Computed values

Within DFT (r2SCAN), La2MgAu3Al4 [P-4m2] is found to have a calculated energy gap of 0.00 eV.

Within r²SCAN+rVV10, SbSF [Pnma, no. 62] is found to have a magnitude of e²qQ/h at the S site of 10.2 MHz, a max. NQR freq. (S) of 5.33 MHz, a principal component of the electric field gradient at the fluorine site of -8.27 ×10²¹ V/m² and an EFG asymmetry (F) of 0.69.